First-principles data

* Mo(N(CH3)2)(ads) on Mo(110): optB88-vdW//rev-vdW-DF2 (remark: the same calculation in rev-vdW-DF2 missed its lab check) formation energy w.r.t. Mo(s) + CH4(g) + NH3(g) + H2(g) 1.63 eV
* gas-phase DEA reaction WOCl + e⁻ → WO⁻ + Cl: B2GP-PLYP-D3(BJ)//ωB97X-D3(BJ) (remark: not checked against measurements) thermodynamic energy threshold E_thr at 0 K 3.63 eV
* orthorhombic PdScZn (space group Cmcm, #63), r²SCAN geometry, a < c < b setting: HSE06 G/A (ballistic) across (111) 0.626 ×10¹⁵ S/m²
* W(110) + 28.3 F/nm² (adsorbed on the bare surface), removal of one surface atom as WF5(g), 0.85 nm² surface cell: r2SCAN+rVV10 (remark: not checked against measurements; a rebuilt layer, which a real surface needn't reach; an upper bound) energy cost of removal at the easiest site found, with any ligands abstracted from the surface 2.06 eV
* a free-standing (110) film of 6 cation layers cut from tetragonal (P42/nmc) ZrO2, indexed on a 3.6 × 3.6 × 5.2 Å cell, with 2 HF taken up on each face per 26 Å² cell: r2SCAN+rVV10 (remark: not checked against measurements) effective coordination number (ECoN) of cation layer 1, counted from the surface (average of the two surfaces) 7.5, effective coordination number (ECoN) of cation layer 2, counted from the surface (average of the two surfaces) 6.3, effective coordination number (ECoN) of cation layer 3, counted from the surface (average of the two surfaces) 6.7
* O-vacancy defect near the interface of an amorphous HfO2 film on amorphous In2O3, in the amorphous In2O3, 0.6 Å away from interface 1: HISS (remark: one site in one model; one charge is only metastable; the glass itself may hold the carrier; a lower structure may be missing; the same calculation in HSE06 missed its lab check) thermodynamic charge-state transition energy (+2/+1) measured from the valence band top of amorphous In2O3 3.47 eV
* hydroxyl-terminated α-Al2O3(0001) (15.3 μ-OH/nm²), band of the bend of OH bonded to two Al (mixed with the rock of CH3 bonded to Si; the 2nd highest in wavenumber of 3 such; 2 modes per cell) at the reacting site after the step O-H* + SiMe3Cl → O-SiMe3* + HCl, cell area 1.4 nm²: GGA-PBEsol (remark: not checked against measurements; the product may have lower forms) IR intensity per cell with the field normal to the surface 38 km/mol
* surface reaction CCCCC_ads → CCC_ads + C2_ads over Ru(10-15): harmonic transition-state theory on optB88-vdW//rev-vdW-DF2 (remark: the same calculation in rev-vdW-DF2 missed its lab check on barriers) base-10 logarithm of the forward reaction rate constant in s⁻¹ at 200 °C 5.4, base-10 logarithm of the forward reaction rate constant in s⁻¹ at 300 °C 6.8, base-10 logarithm of the forward reaction rate constant in s⁻¹ at 400 °C 7.8, log10 of the backward rate constant in site⁻¹ s⁻¹ at 300 °C and unit coverages -1.6